| formula | symmetry | system | functional | remark | E − E(P-3m1, form 1) [meV atom⁻¹] |
|---|---|---|---|---|---|
| SrY2S3 (strontium yttrium sulfide) | #164 | input structure: variant 2 in space group P-3m1 | WC | doubtful: it includes the strain energy of another functional's geometry | -3.160 |